Computed values

Within r2SCAN ΔSCF on r2SCAN+rVV10 geometries, a surface Co atom (bonded to 9 Co, and to 2 C of the adsorbate; 0.2 Å above the adsorbate-free surface's top heavy atom) beside reacted EtI (split into C2H5 (on Co) and I (on Co)) on bare Co(0001) (coverage 1.19 per nm²) (remark: its lab check passed, but had no case like this; its calibration, in a metal, may not carry over; other products may be lower; about the mean of a spin-split line) is found to have a Co 2p3/2 binding energy (referenced to the Fermi level, calibrated to one measured line) of 778.37 eV.
A surface Co atom (bonded to 7 Si, and to Cl of the adsorbate; 0.5 Å below the adsorbate-free surface's top heavy atom) beside reacted SiH3Cl (split into SiH3 (on Co and Si) and Cl (on Co and Si)) on CoSi2(111) (bare, Si-Co-Si termination) (0.91 nm⁻² coverage) was studied in RPBE ΔSCF on r2SCAN+rVV10 geometries (remark: its lab check passed, but had no case like this; its calibration, in a metal, may not carry over; other products may be lower), where its Co 2p3/2 binding energy (referenced to the Fermi level, calibrated to one measured line) equals 778.29 eV.
Within PBEsol ΔSCF on r2SCAN+rVV10 geometries, a Co atom (in C2CoNO3; bonded to 2 C and N, and to 2 Al of the surface) of reacted Co(CO)3(NO) (split into C2CoNO3 (on Al and Ru) and CO (on Ru)) on bare RuAl(110) surface (1.00 nm⁻² coverage) (remark: its lab check passed, but had no case like this; its calibration, in a metal, may not carry over; other products may be lower; less sure for a transition metal in a compound) is found to have a Co 2p3/2 binding energy (referenced to the Fermi level, calibrated to one measured line) of 778.75 eV.